According to PBE0-D3(BJ) on r2SCAN+rVV10 geometries, the reaction P-O + HF → P-F + H-O of one molecule with one P-O bond in phosphosilicate glass with one P to eight Si (modelled as Si32P4O74) (at one 1.57 Å bond picked as typical, with the attacked P bonded to 4 O, and the leaving O to 1 P and 1 Si at an angle of 132° to the bond) (remark: the glass is a bond-switching model; the highest of 2 saddles; the H passes by way of another atom; a higher saddle may lie on the way) has a computed gap of the cell at Γ (at the transition state) of 7.56 eV. At the PBE0-D3(BJ) on r2SCAN+rVV10 geometries level, the reaction Ta-O + H2 → Ta-H + H-O of one molecule with one Ta-O bond in a-Ta2O5 (one representative site, d(Ta–O) = 1.95 Å, ∠Ta–O–Ta = 145°, attacked Ta bound to 6 O, leaving O to 2 Ta) (remark: a learned potential made the glass) shows a computed gap of the cell at Γ (before the molecule comes) of 5.52 eV and a computed gap of the cell at Γ (with the molecule beside it, before it reacts) of 5.48 eV. According to PBE0-D3(BJ) on r2SCAN+rVV10 geometries, the reaction Si-H + H2 → Si-H + H2 of one molecule with one Si-H bond in hydrogenated a-SiC containing 42 atom % H (Si40C44H60 supercell) (at one Si–H bond of length 1.49 Å chosen for a low saddle-point energy, with nearest neighbours 1 H and 3 C for the attacked atom and 1 Si for the leaving atom) (remark: the glass is a bond-switching model) has a computed gap of the cell at Γ (before the molecule comes) of 4.47 eV, a computed gap of the cell at Γ (with the molecule beside it, before it reacts) of 4.47 eV, a computed gap of the cell at Γ (at the transition state) of 4.47 eV and a computed gap of the cell at Γ (in the product) of 4.47 eV. According to r2SCAN+rVV10, the reaction Si-O + H2O → Si-OH + H-O of one molecule with one Si-O bond in a-ZrSiO4 (local environment of one typical 1.58 Å bond: 4 O around the attacked Si, 1 Si and 1 Zr around the departing O, with a 140° bond angle at the latter) (remark: a learned potential made the glass) has a computed gap of the cell at Γ (before the molecule comes) of 4.21 eV and a computed gap of the cell at Γ (with the molecule beside it, before it reacts) of 4.14 eV.